DFT results

Crystal	Symmetry	System	Theory	Result
V₃C	#63	Cr substituting for vanadium (Cr_V) (15-fold site), substitution level 1/18	PBEsol+DMFT	largest long-lived d-shell local moment in the paramagnetic state 0.155 μ_B; max. instantaneous d moment 1.936 μ_B
CaMnRhP2	I-4m2	-	PBEsol+DMFT	largest long-lived d-shell local moment in the paramagnetic state 0.412 μ_B; max. instantaneous d moment 1.971 μ_B
Na2CoSnO4	P2/m	Pb substituting for Sn, 1 in 4	PBEsol+DMFT	largest long-lived d-shell local moment in the paramagnetic state 2.880 μ_B; max. instantaneous d moment 2.903 μ_B
Ba₂WO₅	#62	Fe substituting for W (Fe_W), substitution level 1/4	PBEsol+DMFT	largest long-lived d-shell local moment in the paramagnetic state 2.438 μ_B; max. instantaneous d moment 2.823 μ_B
Co2Si3	P-3m1	(0001) surface, 4.6 Å film	PBEsol+DMFT	largest long-lived d-shell local moment in the paramagnetic state 0.152 μ_B; max. instantaneous d moment 1.329 μ_B; quasiparticle mass enhancement factor m*/mb 1.243
Y2Fe3Si	P63/mmc	(10-10) surface, 8.8 Å film	PBEsol+DMFT	largest long-lived d-shell local moment in the paramagnetic state 2.004 μ_B; max. instantaneous d moment 2.380 μ_B
Fe5CoNi4	P4/m	(101) surface, 8.9 Å film	PBEsol+DMFT	largest long-lived d-shell local moment in the paramagnetic state 2.781 μ_B; max. instantaneous d moment 2.902 μ_B
NiAuIn4	P4/mmm	(101) surface, 7.3 Å film	PBEsol+DMFT	largest long-lived d-shell local moment in the paramagnetic state 0.056 μ_B; max. instantaneous d moment 0.954 μ_B; quasiparticle mass enhancement factor m*/mb 1.089
IrRh₂CoAl₄	#166	(101̄0) surface plane, d_slab = 3.6 Å	PBEsol+DMFT	largest long-lived d-shell local moment in the paramagnetic state 1.609 μ_B; max. instantaneous d moment 1.850 μ_B; quasiparticle mass enhancement factor m*/mb 3.156
full-Heusler Rh₂NiSn	-	-	PBEsol+DMFT	largest long-lived d-shell local moment in the paramagnetic state 0.771 μ_B; max. instantaneous d moment 1.155 μ_B
LaNiO₃	#15	(010) surface plane, d_slab = 5.4 Å	PBEsol+DMFT	largest long-lived d-shell local moment in the paramagnetic state 0.976 μ_B; max. instantaneous d moment 1.367 μ_B
Mn₅PtNi₆	#47	neutral interstitial O atom (Oᵢ), supercell of 24 atoms	PBEsol+DMFT	largest long-lived d-shell local moment in the paramagnetic state 3.494 μ_B; max. instantaneous d moment 3.673 μ_B